YPd3P2 (space group C2/m, #12) / r2SCAN / average Bader volume per Y atom: 14.9 Å³ / average Bader volume per Pd atom: 16.7 Å³ / average Bader volume per P atom: 16.8 Å³
LiDySn (space group P63mc) / r2SCAN / average Bader volume per Li atom: 3.6 Å³ / average Bader volume per Dy atom: 20.1 Å³ / average Bader volume per Sn atom: 45.3 Å³
Mg2Pt3Au3 (space group Pmmm, #47) / r2SCAN / average Bader volume per Mg atom: 5.2 Å³ / average Bader volume per Pt atom: 20.0 Å³ / average Bader volume per Au atom: 19.4 Å³
CsBa2NpI8 (space group P2/m) / r²SCAN+U / average Bader volume per Cs atom: 41.2 Å³ / average Bader volume per Ba atom: 31.2 Å³ / average Bader volume per Np atom: 24.0 Å³ / average Bader volume per I atom: 59.0 Å³
SnTaV2O8 (space group Cmmm, #65) / r²SCAN+U / average Bader volume per Sn atom: 9.9 Å³ / average Bader volume per Ta atom: 8.9 Å³ / average Bader volume per V atom: 7.5 Å³ / average Bader volume per O atom: 12.3 Å³
C14H14B2N2O12Pt (space group P-1, #2) / r²SCAN+rVV10 / average Bader volume per N atom: 13.1 Å³ / average Bader volume per H atom: 4.0 Å³ / average Bader volume per Pt atom: 19.7 Å³ / average Bader volume per B atom: 1.9 Å³ / average Bader volume per C atom: 8.8 Å³ / average Bader volume per O atom: 16.4 Å³
Y5In4Al (space group P4/mmm, #123) / r2SCAN / average Bader volume per Y atom: 18.4 Å³ / average Bader volume per In atom: 33.9 Å³ / average Bader volume per Al atom: 30.6 Å³
Zr3Zn11 (space group Immm, #71) / r2SCAN / average Bader volume per Zr atom: 15.7 Å³ / average Bader volume per Zn atom: 15.8 Å³
Zr2PtCu (space group P21/m) / r2SCAN / average Bader volume per Zr atom: 14.6 Å³ / average Bader volume per Pt atom: 26.6 Å³ / average Bader volume per Cu atom: 17.9 Å³
Li2CaMnCl6 (space group R3, #146) / r²SCAN+U / average Bader volume per Li atom: 3.8 Å³ / average Bader volume per Ca atom: 13.2 Å³ / average Bader volume per Mn atom: 11.6 Å³ / average Bader volume per Cl atom: 31.1 Å³
BaLaPd4Sn2 (space group P-6m2) / r2SCAN / average Bader volume per Ba atom: 28.6 Å³ / average Bader volume per La atom: 22.4 Å³ / average Bader volume per Pd atom: 23.0 Å³ / average Bader volume per Sn atom: 25.5 Å³
Tl2(SeO3)3 (space group P21/c, #14) / r²SCAN+rVV10 / average Bader volume per Tl atom: 15.8 Å³ / average Bader volume per Se atom: 15.5 Å³ / average Bader volume per O atom: 14.8 Å³
La6Sn2NF (space group Fm-3m) / r²SCAN+rVV10 / average Bader volume per La atom: 25.3 Å³ / average Bader volume per Sn atom: 43.0 Å³ / average Bader volume per N atom: 13.3 Å³ / average Bader volume per F atom: 10.9 Å³
SrCaCu2F8 (space group I-4, #82) / r²SCAN+U / average Bader volume per Sr atom: 15.7 Å³ / average Bader volume per Ca atom: 11.2 Å³ / average Bader volume per Cu atom: 11.4 Å³ / average Bader volume per F atom: 14.1 Å³
Hf2Ni2Cu3 (space group C2/m) / r2SCAN / average Bader volume per Hf atom: 13.8 Å³ / average Bader volume per Ni atom: 14.4 Å³ / average Bader volume per Cu atom: 13.9 Å³
C32H26Mn2N4O10 (space group P-1) / r²SCAN+rVV10 / average Bader volume per N atom: 13.4 Å³ / average Bader volume per H atom: 5.6 Å³ / average Bader volume per Mn atom: 11.2 Å³ / average Bader volume per C atom: 9.1 Å³ / average Bader volume per O atom: 16.8 Å³
RbBiZnS3 (space group P21/m, #11) / r²SCAN+rVV10 / average Bader volume per Rb atom: 27.4 Å³ / average Bader volume per Bi atom: 22.4 Å³ / average Bader volume per Zn atom: 13.1 Å³ / average Bader volume per S atom: 31.8 Å³
Cs2Ba2USe6 (space group C2/m) / r²SCAN+rVV10 / average Bader volume per Cs atom: 40.5 Å³ / average Bader volume per Ba atom: 28.8 Å³ / average Bader volume per U atom: 18.9 Å³ / average Bader volume per Se atom: 41.4 Å³
ScMgNiGa (space group F-43m, #216) / r2SCAN / average Bader volume per Sc atom: 11.3 Å³ / average Bader volume per Mg atom: 5.7 Å³ / average Bader volume per Ni atom: 22.6 Å³ / average Bader volume per Ga atom: 25.3 Å³
C10H6N4O4 (space group P21/c, #14) / r²SCAN+rVV10 / average Bader volume per C atom: 9.6 Å³ / average Bader volume per H atom: 5.6 Å³ / average Bader volume per O atom: 15.6 Å³ / average Bader volume per N atom: 11.2 Å³
La3Pt2Sn3 (space group Cmcm, #63) / r2SCAN / average Bader volume per La atom: 23.5 Å³ / average Bader volume per Pt atom: 28.3 Å³ / average Bader volume per Sn atom: 27.7 Å³
Fr2AgInBr6 (space group Fm-3m, #225) / r²SCAN+rVV10 / average Bader volume per Fr atom: 42.0 Å³ / average Bader volume per Ag atom: 19.1 Å³ / average Bader volume per In atom: 15.3 Å³ / average Bader volume per Br atom: 35.8 Å³
CaNi5Sb3 (space group Cmcm, #63) / r2SCAN / average Bader volume per Ca atom: 15.0 Å³ / average Bader volume per Ni atom: 13.9 Å³ / average Bader volume per Sb atom: 23.7 Å³
V3CoN (space group Cmcm, #63) / r2SCAN / average Bader volume per V atom: 10.1 Å³ / average Bader volume per Co atom: 15.7 Å³ / average Bader volume per N atom: 9.5 Å³